Simulation summary

[r2SCAN] amorphous InGaZnO4 (cooled at 270 K/ps), In atom (with a share of the trapped electrons; neighbours O at 2.15, 2.25, 2.31 and 2.47 Å; nearest metal In at 3.02 Å; 2.59 Å from the defect) at interstitial H (charge -1; as a hydroxyl; nearest metals Zn at 2.3 Å, In at 2.5 Å, In at 2.6 Å, In at 2.7 Å and In at 2.9 Å) (remark: such values missed their lab check, which had only other elements; a learned potential made the glass; metals trap two of the electrons, and in HSE06 such forms are almost never as stable as charge +1): quadrupole coupling constant C_Q of ¹¹⁵In = -254 MHz, η (EFG) = 0.46